Compound	Case	Functional	Remark	Result
the gas-phase ligand exchange Al(CH3)3 + Si2H6 → AlH(CH3)2 + CH3SiH2SiH3	-	transition-state theory with Eckart tunneling on ωB97M-V//ωB97X-D3(BJ)	not checked against measurements	log10 of the reaction efficiency k/k_coll at 100 °C in the high-pressure limit -18.2; log10 of the reaction efficiency k/k_coll at 200 °C in the high-pressure limit -15.5; log10 of the reaction efficiency k/k_coll at 300 °C in the high-pressure limit -13.7; log10 of the reaction efficiency k/k_coll at 400 °C in the high-pressure limit -12.5
clean (110) facet of W	reaction [O]* + Mo(CO)6 → [O]Mo(CO)5* + CO at a full inhibitor layer of CF3COOH (bound by CF3COOH → C2OF3* + O* + ½ H2; 3.4 per nm²), 1.48 nm² cell, gas at 10 Pa	transition-state theory on r²SCAN+rVV10	not checked against measurements; no saddle was found; the products lie above the transition state; with estimated vibrations	log10 of the reactive uptake coefficient at 250 °C -11.0
gas-phase protolysis Si(CH3)3(N(CH3)2) + HCOOH → Si(CH3)2(N(CH3)2)(OCHO) + CH4	-	transition-state theory with Eckart tunneling on ωB97M-V//ωB97X-D3(BJ)	this method missed its lab check on rates	log10 of the reaction efficiency k/k_coll at 100 °C in the high-pressure limit -27.5; log10 of the reaction efficiency k/k_coll at 200 °C in the high-pressure limit -23.1; log10 of the reaction efficiency k/k_coll at 300 °C in the high-pressure limit -20.2; log10 of the reaction efficiency k/k_coll at 400 °C in the high-pressure limit -18.1
gas-phase addition of HCl to MoO2F2 to form MoO(OH)ClF2	-	transition-state theory with Eckart tunneling on ωB97M-V//ωB97X-D3(BJ)	not checked against measurements; part of the path wasn't followed, so the barrier may be higher; may be far slower at low pressure	log10 of the reaction efficiency k/k_coll at 100 °C in the high-pressure limit -11.7; log10 of the reaction efficiency k/k_coll at 200 °C in the high-pressure limit -10.1; log10 of the reaction efficiency k/k_coll at 300 °C in the high-pressure limit -9.1; log10 of the reaction efficiency k/k_coll at 400 °C in the high-pressure limit -8.3